[r2SCAN meta-GGA] triclinic CaMgMo2N6 (No. 1), +2% biaxial strain in the (010) plane: longest Ca–neighbour distance in the first coordination sphere = 2.624 Å, out-of-plane strain ε_⊥ for the (010) orientation = -1.628 %
[r2SCAN meta-GGA] orthorhombic LaCuAg3Si2 (No. 38), +3% biaxial strain in the (001) plane, other dimensions held: DOS within ~0.2 eV of E_F = 0.345 states/eV per atom, direction-averaged in-plane stress σ_ip (positive for tension) = 5.541 GPa
[MS0] BaNiPdP4 (I-4m2): DOS within ~0.2 eV of E_F = 0.355 states/eV per atom
[DFT (PBEsol)] Li2SnF6 (P321): V/N = 11.5 Å^3/atom
[r²SCAN+D3(BJ)] hexagonal niobium disulfide (NbS2) (No. 187), +3% shear strain between [11-20] and [1-100]: DOS within ~0.4 eV of E_F = 0.682 states/eV per atom, strain-induced change in total energy = 3.098 meV atom⁻¹, shear stress σ_s = 1.766 GPa
[OFR2] orthorhombic Rh2Zn3Pt3 (No. 21): DOS within ~0.2 eV of E_F = 0.849 states/eV per atom
[HSE06 hybrid DFT] CaTlO3 (Pm-3m): DOS within ~0.2 eV of E_F = 0.119 states/eV per atom
[MACE-MPA-0 (machine-learned potential)] monoclinic NbMoSn2S8 (No. 12) (remark: without LO-TO splitting): top zone-centre optical mode = 315 cm-1